Simulation summary

potassium silver fluoride KAg$_2$F$_7$ (space group #5) | DFT (PBEsol) | density: 3.92 g/cm3
sodium beryllium antimonide NaBeSb (space group #194) | DFT (r2SCAN) | ΔE$_f$: -0.30 eV atom⁻¹